orthorhombic Ti2W5 (Fmmm), Zr_Ti center, 12.5% Zr doping | DFT-PBEsol | density of states within about 0.4 eV of the Fermi level 0.830 states/eV per atom
tetragonal B4PAsSb2 (I-42m), V_B^{0} center, supercell size: 32 atoms | hybrid DFT (HSE06) | computed gap between filled and empty levels 0.000 eV
Zr8N2O (C2/m), (010) surface, 3.8 Å film | HSE12s | computed band gap 0.00 eV
monoclinic Ta3W2Mo3P8 (Pm), V_P^{0} center (site 8 of 8), 32 atoms per supercell, pure elements as reference | DFT (r2SCAN) | defect formation energy 3.62 eV
Rb10CuAuO4Te2 (I4/mmm) | hybrid DFT (HSE06) (remark: doubtful: it includes the strain energy of another functional's geometry) | energy of mixing from Rb5CuO2Te and Rb5AuO2Te in the P4/mmm structure 0.663 meV/atom
hexagonal CaAu5 (P6/mmm), Pd_Au center (8-fold site), 1 of 30 replaced | DFT (r2SCAN) | lattice constant a 5.549 Å | lattice constant c 4.622 Å | mean distance from the doped site to its 8 nearest neighbours 2.758 Å | change in volume per atom -0.504 %
La5Y3Bi4As2Te2 (Cm) | DFT-PBEsol | computed band gap 0.00 eV
rhombohedral Mg2Cr3GaS8 (R-3m) | DFT (r2SCAN) (remark: not the ground state) | computed widest gap near the Fermi level 1.196 eV | computed gap between filled and empty levels 1.196 eV
orthorhombic Pb3SnSSe3 (Pmm2), S_i^{0} center, supercell size: 32 atoms | DFT (r2SCAN) | computed widest gap near the Fermi level 0.518 eV | computed gap between filled and empty levels 0.518 eV
rhombohedral KScIn2Br6 (R3), Cd_In center (site 2 of 2), 1 of 6 replaced | DFT (LDA) (remark: doubtful: the moment doesn't fit the electron count, so bands are partly filled on this k-mesh) | computed widest gap near the Fermi level 1.183 eV | computed gap between filled and empty levels 0.000 eV
tetragonal Ta2NbAl2 (101) surface (P4/mbm), 12.4 Å thick | DFT (LDA) (remark: doubtful: it includes the strain energy of another functional's geometry) | surface energy 2.76 J/m²
rhombohedral Mg2La3Al7 (R-3m) | hybrid DFT (HSE06) | density of states within about 0.4 eV of the Fermi level 0.326 states/eV per atom
hexagonal Hf5GaSb3 (P63/mcm) | hybrid DFT (HSE06) | density of states within about 0.4 eV of the Fermi level 0.325 states/eV per atom
Rb2TiCl4Br2 (I4/mmm), (100) surface, 14.3 Å film | DFT (r2SCAN) | electron affinity 4.92 eV
BaLaNO (Pmc21), neutral La vacancy, 32-atom cell, from the pure elements | DFT-PBEsol | defect formation energy 7.00 eV
hexagonal Co4PdNi (P-6m2), V_Co^{0} center (next to 9 Co and 3 Pd), supercell size: 54 atoms | DFT-PBEsol (remark: doubtful) | net spin moment of the cell 67.07 μB